Calculated properties

Crystal  Space group  System  Method  Remark  Solution energy of Sc relative to bulk Sc and bulk Al [eV]
gold dialuminide  Fm-3m, no. 225  Sc_Al  RPBE on r2SCAN geometries  not checked against measurements  -0.16